- HfSi2 in Fddd, at the lattice parameters of VSi2: GGA-PBE lowest ω_opt(Γ) (< 0 if imaginary) 153.5 1/cm